DFT results

r2SCAN+rVV10 predicts that one H2 molecule in GeSe with an amorphous structure (at one cell's bottleneck, in a ring of 11 Ge and 5 Se atoms, centred 2.08 Å from the nearest atom of the undisturbed glass, closest contact H to Se 2.41 Å, at the transition state) (remark: a learned potential made the glass) has a net Bader charge on the molecule of -0.03 e, an intramolecular bond distance of 0.746 Å, a displacement of the most displaced atom of the amorphous host of 0.61 Å and an E_strain (glass) of 0.29 eV.
r2SCAN+rVV10 predicts that one triplet O2 molecule in a-SiO_x with x = 1.5 (simulation cell: Si44O66) (at one cell's bottleneck, in a ring of 10 Si and 9 O atoms, centred 2.49 Å from the nearest atom of the undisturbed glass, closest contact O to O 2.65 Å, at the transition state) (remark: the glass is a bond-switching model; the search can miss sites where the gas takes an electron or reacts) has a net Bader charge on the molecule of -0.02 e, a spin population on the molecule normalised to that of the free molecule of 0.99, an intramolecular bond distance of 1.223 Å, a displacement of the most displaced atom of the amorphous host of 0.15 Å and an E_strain (glass) of 0.06 eV.
r2SCAN+rVV10 gives one NH3 molecule in amorphous GeSe2 (at one cell's bottleneck, centred 2.56 Å from the nearest atom of the undisturbed glass, closest contact H to Se 2.45 Å, at the transition state) (remark: a learned potential made the glass; a lower path may be missing) a net Bader charge on the molecule of 0.02 e, a maximum intramolecular bond length d_max of 1.025 Å, a displacement of the most displaced atom of the amorphous host of 0.57 Å and an E_strain (glass) of 0.66 eV.